compound & symmetry & case & functional & result \\
\hline
CaCdF4 (calcium cadmium fluoride) & #59 & - & DFT (PBE) & lattice parameter a 3.878 Å; lattice parameter b 5.493 Å; lattice constant c 7.777 Å; mass density 4.581 g/cm³; mean nearest-neighbour distance 2.375 Å; Cd–neighbour distance averaged over the 8 closest atoms 2.377 Å \\
KSbSe2 (0 0 1) & #13 & 18.8 Å film & DFT (PBE) & electron affinity (EA) 3.6 eV \\